Simulation summary

CaFeO2 (space group P-421m) was studied in r2SCAN+U, where its calcium phonon band centre equals 219 cm⁻¹, its iron phonon band centre equals 215 cm⁻¹ and its oxygen phonon band centre equals 376 cm⁻¹. Within r2SCAN, Zn2NBr (space group Pna2_1) is found to have a zinc phonon band centre of 156 cm⁻¹, a nitrogen phonon band centre of 593 cm⁻¹ and a bromine phonon band centre of 93 cm⁻¹. CoCr2Se4 (space group C2/m) was studied in r2SCAN, where its cobalt phonon band centre equals 127 cm⁻¹, its chromium phonon band centre equals 216 cm⁻¹ and its selenium phonon band centre equals 160 cm⁻¹. tarbuttite (zinc hydroxide phosphate) was studied in r2SCAN, where its zinc phonon band centre equals 175 cm⁻¹, its hydrogen phonon band centre equals 1699 cm⁻¹, its phosphorus phonon band centre equals 640 cm⁻¹ and its oxygen phonon band centre equals 504 cm⁻¹. Within r2SCAN+rVV10, ordered CdTe0.75S0.25 (space group Pmn2_1) is found to have a cadmium phonon band centre of 95 cm⁻¹, a tellurium phonon band centre of 108 cm⁻¹ and a sulfur phonon band centre of 242 cm⁻¹. Nd2Ta2O7Cl2 (space group C2/m) was studied in r2SCAN, where its neodymium phonon band centre equals 139 cm⁻¹, its tantalum phonon band centre equals 186 cm⁻¹, its oxygen phonon band centre equals 437 cm⁻¹ and its chlorine phonon band centre equals 194 cm⁻¹. Within r2SCAN, Pt3Ga7 (space group Im-3m) is found to have a platinum phonon band centre of 114 cm⁻¹ and a gallium phonon band centre of 143 cm⁻¹. Ni(O2)2F2 (space group Pca2_1) was studied in r2SCAN+rVV10, where its nickel phonon band centre equals 243 cm⁻¹, its oxygen phonon band centre equals 387 cm⁻¹ and its fluorine phonon band centre equals 309 cm⁻¹. CoMnV4O12 (space group P1) was studied in r2SCAN+U, where its cobalt phonon band centre equals 186 cm⁻¹, its manganese phonon band centre equals 188 cm⁻¹, its vanadium phonon band centre equals 403 cm⁻¹ and its oxygen phonon band centre equals 425 cm⁻¹. YFe4Ge2 (space group P4_2/mnm) was studied in r2SCAN, where its yttrium phonon band centre equals 145 cm⁻¹, its iron phonon band centre equals 184 cm⁻¹ and its germanium phonon band centre equals 185 cm⁻¹. Ca2MnSbO6 (space group P2_1/m) was studied in r2SCAN+U, where its calcium phonon band centre equals 215 cm⁻¹, its manganese phonon band centre equals 262 cm⁻¹, its antimony phonon band centre equals 248 cm⁻¹ and its oxygen phonon band centre equals 420 cm⁻¹. CaGa2Se2S2 (space group Cccm) was studied in r2SCAN, where its calcium phonon band centre equals 125 cm⁻¹, its gallium phonon band centre equals 181 cm⁻¹, its selenium phonon band centre equals 149 cm⁻¹ and its sulfur phonon band centre equals 238 cm⁻¹.